First-principles data

- C_O substitutional defect near the amorphous SiO2–amorphous InGaZnO4 interface, model 2, 3.4 Å into the a-InGaZnO4 from interface 2: HSE (remark: one site in one model; one charge is only metastable; the glass itself may hold the carrier; the defect moves or rebonds away from this site; includes a wider rearrangement of the stack; an unsure charge correction; its depth differs with its charge; this method missed its lab check) thermodynamic charge-state transition energy (+6/+5) measured from the valence band top of amorphous InGaZnO4 3.40 eV